Simulation summary

HSE06 gives Ge2As2Te5 (P-3m1, no. 164) a calculated bandgap energy of 0.49 eV.